As measured, TlF (Pbcm) at ambient pressure has a refractive index of 2.055 (at 589 nm). When thallous fluoride in P4/nmm, No. 129 (under an applied pressure of 2 GPa) is calculated with HSE06+BSE, the refractive index at 589 nm including excitonic effects is 2.707.
When unstrained GaN (wurtzite, P63mc) is measured, the refractive index is 2.4 (at 555 nm, 300 K). We ran HSE06+BSE on rocksalt gallium(III) nitride in Fm3̄m, No. 225 ([001] axis strained uniaxially by +1%) and found that its refractive index at 589 nm including excitonic effects is 2.835.
We ran HSE06+BSE on barium lutetium oxide (Ba₂Lu₂O₅) in P4/mmm, No. 123 (under an applied pressure of 12 GPa) and found that its refractive index at 589 nm including excitonic effects is 2.085.
When MgZnO2 in Pmn21 (+1.6% biaxial strain in the (001) plane, other dimensions held) is calculated with HSE06+BSE, the refractive index at 589 nm including excitonic effects is 1.950.
When B5N4Sb in I-4 is calculated with HSE06+BSE, the refractive index at 589 nm including excitonic effects is 2.655.
As measured, unstrained MgSe (phase not stated) has a refractive index of 2.44 (at 589 nm). We ran HSE06+BSE on zincblende magnesium selenide (biaxial ε_∥ = +2.4%, (111) plane) and found that its refractive index at 589 nm including excitonic effects is 2.474.
We ran HSE06+BSE on magnesium indium hafnium oxide (MgIn₂HfO₆) in R3, No. 146 and found that its refractive index at 589 nm including excitonic effects is 2.135.
We ran HSE06+BSE on MgZn2O3 in Cmc21 and found that its refractive index at 589 nm including excitonic effects is 2.036.
When SnSiO4 in Cmmm (-1.5% biaxial strain in the (001) plane) is calculated with G0W0+BSE, the refractive index at 589 nm including excitonic effects is 1.879.
When magnesium germanium nitride in R3̄m, No. 166 is calculated with HSE06+BSE, the refractive index at 589 nm including excitonic effects is 2.498.
We ran G0W0+BSE on CdB₂GeO₆ in R3̄, No. 148 and found that its refractive index at 589 nm including excitonic effects is 1.888.
We ran HSE06+BSE on InAl5N6 in P31m and found that its refractive index at 589 nm including excitonic effects is 2.296.
When cadmium(II) sulfate in Cmcm, No. 63 is calculated with HSE06+BSE, the refractive index at 589 nm including excitonic effects is 1.823.
When scandium gallium nitride (Sc₂GaN₃) in Immm, No. 71 is calculated with HSE06+BSE, the refractive index at 589 nm including excitonic effects is 3.138.
When barium tin zirconium oxide (BaSnZr₂O₆) in Imm2, No. 44 is calculated with HSE06+BSE, the refractive index at 589 nm including excitonic effects is 2.454.
When ScGaAl2N4 in P-42m is calculated with HSE06+BSE, the refractive index at 589 nm including excitonic effects is 2.426.
We ran HSE06+BSE on AlGaSb₂O₈ in P2, No. 3 (+1% (001) biaxial strain, out-of-plane dimension fixed) and found that its refractive index at 589 nm including excitonic effects is 2.058.
Measurements on unstrained SiC (4H, P63mc) find a refractive index of 2.6 (300 K, approximate, below the gap and above infrared absorption bands). We ran HSE06+BSE on 4H-carborundum in P6₃mc, No. 186 (biaxial ε_∥ = -0.5%, (112̄0) plane) and found that its refractive index at 589 nm including excitonic effects is 2.690.
We ran HSE06+BSE on scandium indium aluminum nitride (ScInAl₂N₄) in P2/m, No. 10 (under an applied pressure of 6 GPa) and found that its refractive index at 589 nm including excitonic effects is 2.658.
Experimentally, AlN (P63mc) has a refractive index of 2.15 (infrared). We ran HSE06+BSE on AlN in Fm-3m and found that its refractive index at 589 nm including excitonic effects is 2.386.
We ran HSE06+BSE on calcium lead zirconium oxide (CaPbZr₂O₆) in Imm2, No. 44 and found that its refractive index at 589 nm including excitonic effects is 2.453.
When strontium calcium oxide (SrCa₃O₄) in Pm3̄m, No. 221 (biaxial ε_∥ = +3%, (001) plane) is calculated with HSE06+BSE, the refractive index at 589 nm including excitonic effects is 2.018.
When titanite-type CaAlSiO₄F is calculated with HSE06+BSE, the refractive index at 589 nm including excitonic effects is 1.748.
When lithium aluminum disulfide in R3̄m, No. 166 (fixed LiRhS₂ cell) is calculated with HSE06+BSE, the refractive index at 589 nm including excitonic effects is 2.558.
We ran HSE06+BSE on hafnium zirconate in Cmmm, No. 65 and found that its refractive index at 589 nm including excitonic effects is 2.242.
When Ba₂OTe in P4/nmm, No. 129 is calculated with G0W0+BSE, the refractive index at 589 nm including excitonic effects is 2.372.
When SrPbSb₂O₄Cl₂ in Amm2, No. 38 is calculated with G0W0+BSE, the refractive index at 589 nm including excitonic effects is 2.324.
In experiments on unstrained Mg2SiO4 (forsterite), the refractive index is 1.67 (at 589 nm, single value for birefringent crystal). We ran HSE06+BSE on dimagnesium silicate in P3̄m1, No. 164 ([112̄0] axis strained uniaxially by +3.6%) and found that its refractive index at 589 nm including excitonic effects is 1.752.
We ran HSE06+BSE on normal spinel Mg2SnO4 in Fd-3m and found that its refractive index at 589 nm including excitonic effects is 1.969.
In the lab, unstrained GaSe (phase not stated) shows a refractive index of 2.75 (single crystal, at 1547 nm). When gallium(II) selenide in P6₃/mmc, No. 194 (fixed GaS cell) is calculated with G0W0+BSE, the refractive index at 589 nm including excitonic effects is 3.098.
We ran HSE06+BSE on lithium indate in R3m, No. 160 and found that its refractive index at 589 nm including excitonic effects is 2.077.
In experiments on unstrained CaSiO3 (wollastonite, P-1), the refractive index is 1.63 (at 589 nm, single value). When cubic monocalcium silicate perovskite (biaxial ε_∥ = +4.5%, (110) plane) is calculated with HSE06+BSE, the refractive index at 589 nm including excitonic effects is 1.968.